Simulation summary

HfNb$_2$TiO$_8$ in Cmm2, no. 35, +4.5% biaxial strain in the (010) plane by PBEsol (remark: doubtful: the average over energy may be far from the value at the Fermi level itself, and can even change the other way) => DOS near E$_F$ (about ±0.4 eV) 0.475 states/eV per atom
Zr$_3$MoTi$_4$Si$_8$ in Pmm2, no. 25 by PBEsol => DOS near E$_F$ (about ±0.4 eV) 0.603 states/eV per atom
TaSi$_5$C$_6$ in P3m1, no. 156 by r2SCAN => DOS near E$_F$ (about ±0.4 eV) 0.137 states/eV per atom
NaVS2 in C2/m, +3% biaxial strain in the (001) plane by r2SCAN (remark: doubtful: the cells may be in different spin or electronic states, so their differences needn't come from the stated change) => DOS near E$_F$ (about ±0.4 eV) 0.488 states/eV per atom, maximum spin magnetic moment on a single atom 1.785 μB
RbVNiO$_6$ in Imma, no. 74 by r2SCAN (remark: doubtful) => DOS near E$_F$ (about ±0.4 eV) 0.536 states/eV per atom, near-E$_F$ spin polarization -6.43 %
AlInSb2 in P3m1 by PBE => DOS near E$_F$ (about ±0.4 eV) 0.402 states/eV per atom
SnPt$_3$Se$_8$ in C2/m, no. 12, +1% biaxial strain in the (100) plane by PBE+D3(BJ) => DOS near E$_F$ (about ±0.4 eV) 0.230 states/eV per atom, energy relative to the unstrained structure 2.006 meV per atom, mean in-plane normal stress in the tension-positive convention 1.507 GPa
Ag$_{10}$Cu$_2$Sn$_3$Sb in Pm, no. 6, +1.6% uniaxial strain along [010] by r2SCAN => DOS near E$_F$ (about ±0.4 eV) 0.250 states/eV per atom, energy relative to the unstrained structure 0.970 meV per atom, uniaxial tensile stress (negative in compression) 1.071 GPa
Sr$_3$Ir$_2$O$_7$ in C2/m, no. 12 by PBEsol (remark: doubtful) => DOS near E$_F$ (about ±0.4 eV) 0.530 states/eV per atom
TaTi$_2$SnSe$_8$ in P2/m, no. 10, +3.38% shear strain between [100] and [010] by LDA => DOS near E$_F$ (about ±0.4 eV) 0.386 states/eV per atom
NbSiC2 in Pm, +2.4% biaxial strain in the (001) plane by PBEsol => DOS near E$_F$ (about ±0.4 eV) 0.333 states/eV per atom, energy relative to the unstrained structure 11.54 meV per atom, mean in-plane normal stress in the tension-positive convention 6.327 GPa
Mn$_3$Co$_6$Ga$_2$Ge in P$\bar{3}$m1, no. 164 by PBEsol => DOS near E$_F$ (about ±0.4 eV) 0.511 states/eV per atom, maximum spin magnetic moment on a single atom 2.764 μB
CoNi$_3$Si$_8$ in Cmmm, no. 65, +0.8% uniaxial strain along [010] by PBE => DOS near E$_F$ (about ±0.4 eV) 0.198 states/eV per atom
NbMo$_3$S$_3$Se$_2$Te$_3$ in Pm, no. 6 by rSCAN (remark: doubtful) => DOS near E$_F$ (about ±0.4 eV) 0.282 states/eV per atom
Cu$_2$SSe in P3m1, no. 156, +2% biaxial strain in the (0001) plane by PBE => DOS near E$_F$ (about ±0.4 eV) 0.351 states/eV per atom
TaWSe$_4$ in P$\bar{3}$m1, no. 164 by LDA => DOS near E$_F$ (about ±0.4 eV) 0.356 states/eV per atom